{"formula": "single H2 molecule on ideal (defect-free) free-standing 1H-MoS2 monolayer", "xc": "RPBE-D3(0) on r²SCAN+rVV10 geometries", "remark": "r2SCAN+rVV10 missed its lab check on the few such cases measured; the gas bonds to the opening on its way, and may stay there; the molecule splits and forms again on the way; partly strain, at r2SCAN+rVV10's lattice constant", "energy of the penetration transition state with respect to the free gas [eV]": 4.34}
{"formula": "one N2 molecule on free-standing graphene with a V_2 defect whose 4 edge carbons are exchanged for N", "xc": "HSE06-D3(BJ) on r²SCAN+rVV10 geometries", "remark": "r2SCAN+rVV10 missed its lab check on the few such cases measured; one such state, which may not be the lowest", "reaction energy for dissociative chemisorption from the gas phase [eV]": 5.26}
{"formula": "one Ne atom on free-standing monolayer 1H-MoS2 with a vacancy of one Mo and all its six S neighbours", "xc": "rev-vdW-DF2 on r²SCAN+rVV10 geometries", "remark": "r2SCAN+rVV10 missed its lab check on the few such cases measured; the empty opening is metastable; partly strain, at r2SCAN+rVV10's lattice constant", "energy of the penetration transition state with respect to the free gas [eV]": 0.41, "penetration barrier relative to the physisorption minimum [eV]": 0.46}